DFT results

Cs6OCl4 (R-3c)
functional: DFT (r2SCAN)
net spin moment: 0.00 Bohr magnetons per atom

Tb3Cu4Sn2Ge2 (Immm)
functional: DFT (r2SCAN)
remark: 4f moments left out
net spin moment: 0.00 Bohr magnetons per atom